Formula & Case & Theory & Remark & Result \\
\hline
adsorbate-free W(100) & one impact of a neutral 15 eV He atom, normally incident, aimed 1.21 Å from one top-layer W atom and 1.58 Å from another, substrate temperature 0 K, depths relative to the highest substrate atom, negative above it & r2SCAN molecular dynamics & one trajectory, not a mean & kinetic energy of the target slab 94.7 fs into the simulation 1.75 eV \\
adsorbate-free Pt(111) & one impact of a neutral 14.3 eV Xe atom, incidence angle 45° from the surface normal, impact parameters 1.34 and 1.03 Å to two top-layer Pt atoms, slab at 0 K, depth measured from the topmost host atom, positive inward & r2SCAN molecular dynamics & one trajectory, not a mean & kinetic energy of the target slab 296.4 fs into the simulation 2.19 eV \\